First-principles data

TASK gives an O vacancy near the interface of SiO2 on Si(001) under 1.5% biaxial tension (2.7 Å into the amorphous SiO2 from interface 1, at a site bonded to 2 Si) (remark: one site in one model; one charge is only metastable; the same calculation in HSE06 missed its lab check) a +1/0 CTL with respect to the VBM of Si of -3.65 eV.